Calculated properties

* dried amorphous SiO2 with 1.4 × 10¹⁴ free OH/cm² and strained, exposed surface Si, methoxo(methyl)bis(methylcyclopentadienyl)hafnium adsorbed, cell footprint 1.45 nm², gas pressure set to 10 Pa: transition-state theory on HSE06-D3(BJ)//r²SCAN+rVV10 (remark: not checked against measurements; one patch of a glass that a learned potential made; the slab has a lower form) log10 of the fractional coverage of physisorbed or chemisorbed intact molecules in equilibrium with the gas at 250 °C, not counting reactions 0.0
* clean (100)-oriented TiN surface, reaction Mo(CO)6 → Mo(CO)5* + CO* at a full inhibitor layer of 1,3-dimethylimidazol-2-ylidene (bound by IMe → C5H7N2* + ½ H2; 3.4 per nm²), lateral cell area: 1.78 nm²: optB88-vdW//r²SCAN+rVV10 (remark: not checked against measurements; an unconfirmed saddle; its electronic state is in doubt) transition-state level, with the zero of energy at the separated reactants -0.40 eV, ΔETS = ETS(with inhibitor) − ETS(without inhibitor), best site on each surface 0.42 eV
* W(110), with half a layer of O in threefold hollows (2×1), bis(ethylcyclopentadienyl)ruthenium adsorbed on a full inhibitor layer of aniline (bound by aniline → C6H6N* + ½ H2; 3.5 per nm²), 1.70 nm² cell: transition-state theory on r²SCAN+rVV10 (remark: not checked against measurements; with estimated vibrations) log10(k_des/s⁻¹) for molecular desorption at 150 °C 12.8
* bare (111) face of copper, dicarbonyl(cyclopentadienyl)(ethyl)ruthenium adsorbed on a full inhibitor layer of butanethiol (bound by BuSH → C4H9S* + ½ H2; 6.1 per nm²), lateral cell area: 1.48 nm²: rev-vdW-DF2//r²SCAN+rVV10 (remark: not checked against measurements) energy of molecular adsorption, with negative values meaning bound -0.36 eV
* amorphous HfO2 with 6.7 OH/nm², reaction SiMe3(NHSiMe3) → SiMe3* + NHSiMe3* (with one of the surface's OH pulled off it and onto the Si, so that the unit has no bond to the surface; SiMe3(NHSiMe3) = hexamethyldisilazane), cell footprint 1.19 nm², gas pressure set to 10 Pa: transition-state theory on r²SCAN+rVV10 (remark: this method missed its lab check on sticking probabilities; one patch of a glass that a learned potential made; with estimated vibrations) log10 of the prefactor of the reaction from the adsorbed state in s⁻¹ at 250 °C 11.5, log k (base 10, k in s⁻¹) for the surface reaction from the adsorbed state at 250 °C -0.5
* Si(100)-(2×1), with one H on each dimer atom, carrying the product of Mo(cht)(CO)3 → Mo(cht)(CO)2* + CO, reaction Mo(cht)(CO)2* + H2 → MoH(CO)2(cht·H)* (and then MoC9H10O2 leaves to the gas), lateral cell area: 1.18 nm²: r²SCAN+rVV10 (remark: not checked against measurements) transition-state energy relative to the adsorbed state 1.13 eV, transition-state level, with the zero of energy at the separated reactants 1.07 eV, energy of the adsorbed products relative to the separated reactants 0.46 eV, energy of the separated products relative to the separated reactants 0.99 eV, energy cost of desorbing the volatile by-product 0.53 eV
* (0001) surface of wurtzite CoO bearing 5.7 bridging OH groups per square nanometre, representing cobalt native oxide, reaction O-H* + Ru(tmm)(CO)3 → O-Ru(CO)3(tmm·H)* (Ru(tmm)(CO)3 = tricarbonyl(trimethylenemethane)ruthenium) at a full inhibitor layer of butylphosphonic acid (bound by BuPO3H2 → PC4H10O3* + H*; 2.8 per nm²), lateral cell area: 1.40 nm²: optB88-vdW//r²SCAN+rVV10 (remark: not checked against measurements; a product has no bond to the surface, and might desorb; a surface atom is drawn up, over an unknown barrier; other bonds change too; this method nearly closes the oxide's gap) energy of the adsorbed products relative to the separated reactants -0.80 eV
* bare (110) face of molybdenum, reaction InCp → C5H4In* + H* (by C-H scission; InCp = (cyclopentadienyl)indium) at a full inhibitor layer of (dimethylamino)trimethylsilane (bound by SiMe3(NMe2) → SiC5H14N* + ½ H2; 2.0 per nm²), lateral cell area: 1.54 nm²: rev-vdW-DF2//r²SCAN+rVV10 (remark: not checked against measurements; a higher saddle may lie on the way; the inhibitors move aside, over an unknown barrier; the top may be a constrained point on the way into the layer) transition-state level, with the zero of energy at the separated reactants 0.10 eV, ΔETS = ETS(with inhibitor) − ETS(without inhibitor), best site on each surface 2.10 eV
* β-Si3N4(0001) surface with OH and NH densities of 6.0 and 6.0 nm⁻², respectively, reaction O-H* + Ru(C6H6)(chd) → O-Ru(C6H6)(chd·H)* (Ru(C6H6)(chd) = (benzene)(1,3-cyclohexadiene)ruthenium), cell footprint 1.50 nm², gas pressure set to 10 Pa: transition-state theory on HSE06-D3(BJ)//r²SCAN+rVV10 (remark: r2SCAN+rVV10 missed its lab check on sticking probabilities; a lower path may exist; the product can fall back, so it assumes a further step that takes 1 s; the saddle may be that of another motion; the slab has a lower form) log10 of the net rate per site in s⁻¹ at 150 °C, ignoring competing reactions -14.9, log10 of the net rate per site in s⁻¹ at 250 °C, ignoring competing reactions -14.9, log10 of the net rate per site in s⁻¹ at 350 °C, ignoring competing reactions -14.9, log10 of the net rate per site in s⁻¹ at 450 °C, ignoring competing reactions -14.9
* disordered RuO2 adlayer on Ru(0001) with surface OH coverage of 3.8 per nm² (model of native RuOx on Ru), reaction MoCl5 → MoCl4* + Cl* at a full inhibitor layer of 3-hexyne (bound by hexyne → C6H10*; 0.6 per nm²), cell footprint 1.57 nm², gas pressure set to 10 Pa: transition-state theory on r²SCAN+rVV10 (remark: not checked against measurements; from a constrained structure, not a true saddle; one patch of a glass that a learned potential made; with estimated vibrations) log10(k_rev/s⁻¹) at 400 °C 12.2
* bare (10-10) face of ruthenium, reaction [C6H5N]H* + Hf(NMe2)4 → [C6H5N]Hf(NMe2)3* + HNMe2 (Hf(NMe2)4 = tetrakis(dimethylamido)hafnium) at a full inhibitor layer of aniline (bound by aniline → C6H6N* + ½ H2; 3.3 per nm²), lateral cell area: 0.92 nm²: rev-vdW-DF2//r²SCAN+rVV10 (remark: not checked against measurements; crowded by its periodic images; its electronic state is in doubt; r2SCAN+rVV10's magnetism here may be an artefact) transition-state energy relative to the adsorbed state 1.57 eV
* hydroxyl-covered wurtzite ZnO(0001) (bridging OH coverage 5.6 nm⁻²), HfCl4 adsorbed on a full inhibitor layer of (dimethylamino)trimethylsilane (bound by SiMe3(NMe2) + H* → SiC3H9* + C2H7N; 2.8 per nm²), less one molecule per cell,, cell footprint 1.44 nm², gas pressure set to 10 Pa: transition-state theory on ωB97M-V//r²SCAN+rVV10 (remark: not checked against measurements; the polar slab has an unscreened field; with estimated vibrations) log10 of the fractional coverage of physisorbed or chemisorbed intact molecules in equilibrium with the gas at 250 °C, not counting reactions 0.0
* hydroxylated monoclinic ZrO2(-111), with 4.5 bridging OH per nm², carrying the product of O-H* + Mo(NMe2)4 → O-Mo(NMe2)3* + HNMe2, reaction Mo(NMe2)3* + H2 → MoH(NMe2)2* + HNMe2 (with further changes of bonds), 1.33 nm² cell: HSE06-D3(BJ)//r²SCAN+rVV10 (remark: not checked against measurements; a barrierless path may exist; the precursor's own reaction is doubtful) transition-state level, with the zero of energy at the separated reactants 0.62 eV
* amorphous Al2O3 with 7.2 OH/nm², reaction O-H* + ZnEt2 → O-ZnEt* + C2H6 (ZnEt2 = diethylzinc) at a full inhibitor layer of aniline (bound by aniline + OH* → C6H6N* + H2O; 4.5 per nm²), less one molecule per cell,, cell footprint 1.11 nm², gas pressure set to 10 Pa: transition-state theory on ωB97M-V//r²SCAN+rVV10 (remark: not checked against measurements; crowded by its periodic images; one patch of a glass that a learned potential made; the slab has a lower form; with estimated vibrations) log10 of the net rate per site in s⁻¹ at 150 °C, ignoring competing reactions -5.0, log10 of the net rate per site in s⁻¹ at 250 °C, ignoring competing reactions -4.4, log10 of the net rate per site in s⁻¹ at 350 °C, ignoring competing reactions -4.0
* amorphous MoO3 with 4.1 OH per nm² (a model of molybdenum's native oxide), reaction Hf(MeCp)2Me2 → HfC13H17* + CH3* (Hf(MeCp)2Me2 = dimethylbis(methylcyclopentadienyl)hafnium), 1.46 nm² cell: r²SCAN+rVV10 (remark: this method missed its lab check on barriers; a higher saddle may lie on the way; a spin crossing wasn't calculated; its electronic state is in doubt; one patch of a glass that a learned potential made; the path was followed in a higher electronic state) transition-state energy relative to the adsorbed state 0.72 eV, transition-state level, with the zero of energy at the separated reactants -0.27 eV
* Cu2O(100) with 5.6 bridging OH per nm² (a model of copper's native oxide), carrying the product of O-H* + Ru(dmpd)2 → O-Ru(dmpd)* + Hdmpd, reaction Ru(dmpd)* + H2 → RuH* + Hdmpd, lateral cell area: 1.43 nm²: optB88-vdW//r²SCAN+rVV10 (remark: not checked against measurements; a spin crossing wasn't calculated; the precursor's own reaction is doubtful; the reference surface relaxed to a lower form) transition-state level, with the zero of energy at the separated reactants 0.10 eV